Simulation summary

Q: What does SCAN+rVV10 give for Hf2InN2 in P2/m, monoclinic?
A: The E_f is -1.29 eV/atom.

Task: estimate the HSE06 hybrid DFT result for PdLiIn2 in Fm-3m, cubic (remark: doubtful: it includes the strain energy of another functional's geometry).
Answer: E_f -0.58 eV/atom

Q: What does rVV10 give for Sr2Pd3In in R-3m, rhombohedral?
A: The E_f is -0.66 eV/atom.

Task: estimate the MS-PBEl result for CsTlK2I4 in P2/m.
Answer: E_f -1.38 eV/atom

Q: What does DFT-LDA give for CuYS2 in Pnma, orthorhombic (remark: doubtful: it includes the strain energy of another functional's geometry)?
A: The E_f is -1.49 eV/atom.

Task: estimate the PET-OMat-S (machine-learned potential) result for MgAgGaSe2S in P1, triclinic.
Answer: E_f -0.73 eV/atom

Q: What does r2SCAN meta-GGA give for Sr2CaAu in P4mm?
A: The E_f is -0.40 eV/atom.

Task: estimate the r2SCAN meta-GGA result for ordered Zn0.75Hg0.25Se in Cm, monoclinic.
Answer: E_f -0.67 eV/atom